DFT results

Q: What does r2SCAN give for H at the Σ9 (111)/(-1-15)[1-10] asymmetric tilt grain boundary in fcc Cu (one solute atom per 1.00 nm²) (remark: not checked against measurements)?
A: The free-surface segregation energy from an interstitial site in bulk Cu (negative if bound) (solute at its most stable site on either fracture surface) is -0.76 eV.

Q: What does r2SCAN give for C at the Ta-terminated Cu(111)/B1-TaN(111) coincidence interface (interfacial solute density of one atom per 0.72 nm², 13:9 surface cells in coincidence at 13.9°, TaN side strained by -2.3% and -2.3%) (remark: not checked against measurements; an idealized interface, with no sites tried inside the TaN; the partner has distorted; the conductor would break within itself first)?
A: The free-surface segregation energy from an interstitial site in bulk Cu (negative if bound) (solute on the TaN fracture surface) is -3.45 eV.